Calculated properties

## ordered Y2Ni4Al0.5Ga0.5Ge3 in I-42m, #121
HSE06 results
DOS within ~0.4 eV of E_F: 0.427 states/eV per atom
alloy formation enthalpy from the P-4m2 parent compounds Y2Ni4GaGe3 and Y2Ni4AlGe3: -0.450 meV per atom

## Ti5NbO12 in C2/m, #12, point defect V_Ti^{×} (site 3 of 3), supercell of 36 atoms
GFN1-xTB (tight binding) results
remark: doubtful
DOS within ~0.4 eV of E_F: 0.692 states/eV per atom

## GaIn2N3 in P31m, #157
HSE12s results
calculated max. energy gap near E_F: 1.347 eV
calculated electronic gap between occupied and empty levels: 1.347 eV

## ordered Cd0.5Hg0.5S in Pmc21, #26, point defect Te_S (site 2 of 2), substituted fraction x = 1/16
DD-r²SCANH results
calculated max. energy gap near E_F: 1.381 eV
calculated electronic gap between occupied and empty levels: 1.381 eV